Computed values

* carbon-depositing step CCCC* → CCC* + C* on mixed aluminum/ruthenium-terminated RuAl(110): rev-vdW-DF2 C-C distance in the transition state (breaking bond) 1.96 Å, magnitude of the transition state's imaginary frequency (rigid slab) 458 cm-1, net Bader charge on the adsorbate in the transition state -2.03 e, zero-point correction to the forward barrier -0.07 eV
* NNb in P-6m2, Rh diffusion via vacancies, on the N sublattice, in a pair with one N vacancy: DFT-r2SCAN (remark: not checked against measurements; an upper bound; activation energies built on it missed their lab check) migration barrier (within the (001) plane) 3.60 eV, upper bound on the migration barrier (in all three dimensions) 4.50 eV, top of the highest hop in which the guest moves (above the lowest guest-vacancy pair) 0.68 eV
* CMo2 in Pbcn, Ca diffusion via vacancies, Mo-site substitution plus Mo vacancy, a < c < b cell convention: optB86b-vdW on r²SCAN geometries (remark: not checked against measurements; activation energies built on it missed their lab check) migration barrier (along [001]) 3.69 eV, upper bound on the migration barrier (within the (010) plane) 3.75 eV, upper bound on the migration barrier (in all three dimensions) 3.88 eV, top of the highest hop in which the guest moves (above the lowest guest-vacancy pair) 2.79 eV
* slab of Ge(111) whose top-layer atoms are each capped with one H, etch step (*Ge)GeH2F + HF(g) → *GeH + GeH2F2(g) (HF breaking the last Ge-Ge back bond), A_cell = 1.25 nm²: transition-state theory on HSE06-D3(BJ)//r²SCAN+rVV10 with a CCSD(T) cluster correction (remark: r2SCAN+rVV10 missed its lab check on barriers) log10 of the rate of crossing the barrier in s⁻¹ (from the gas at 1 Torr, per free site, 25 °C) -26.3, log10 of the rate of crossing the barrier in s⁻¹ (from the gas at 1 Torr, per free site, 250 °C) -13.9, log10 of the rate of crossing the barrier in s⁻¹ (from the gas at 1 Torr, per free site, 600 °C) -7.2, log10 of the rate constant of crossing the barrier in s⁻¹ (from the adsorbed state, 25 °C) -21.9, log10 of the rate constant of crossing the barrier in s⁻¹ (from the adsorbed state, 250 °C) -7.4, log10 of the rate constant of crossing the barrier in s⁻¹ (from the adsorbed state, 600 °C) 0.4